DFT results

## FeCoMnNi in P4mm, (110) surface, 4.1 Å film
DFT-PBE results
electronic density of states near the Fermi level (within about 0.2 eV): 0.681 states/eV per atom
spin polarization ratio near the Fermi energy: -35.37 %
maximum local spin moment: 3.509 μB